formula	symmetry	system	method	calculated band gap [eV]
Ca3MgAs2N6	P1	-	DFT (r2SCAN)	3.01
CaCuPtSi2	I-4m2	+2.4% biaxial strain in the (001) plane	HSEsol	0.00